Simulation summary

| Formula | Space group | Case | Functional | Result |
|---|---|---|---|---|
| Al₂In₃P₃Sb₂ | Imm2, orthorhombic | with the lattice vectors of In₃Al₂As₃Sb₂ | GGA-PBEsol | optical transition energy (median) 3.384 eV |
| S₂Sb₂Se | Immm, orthorhombic | - | mBJ | optical transition energy (median) 2.091 eV |
| Ba₂MoO₆Zn | Fm3̄m, cubic | - | GGA-PBEsol | optical transition energy (median) 7.018 eV |
| tetragonal indium monotelluride | - | +2.4% [001] uniaxial strain, lateral dimensions fixed | SCAN | optical transition energy (median) 3.180 eV |
| Ag₃F₇Ge | R3m, rhombohedral | - | GGA-PBEsol | optical transition energy (median) 7.059 eV |
| AgCuO₄S | I4̄, tetragonal | - | r2SCAN meta-GGA | optical transition energy (median) 9.181 eV |
| orthorhombic silver aluminate | - | +1.5% [010] uniaxial strain, lateral dimensions fixed | r2SCAN meta-GGA | optical transition energy (median) 8.299 eV; E_strained − E_unstrained 1.395 meV atom⁻¹; uniaxial stress σ (positive in tension) 2.707 GPa |
| HfSn2SiO8 | Pmmn | - | r2SCAN meta-GGA | optical transition energy (median) 10.17 eV |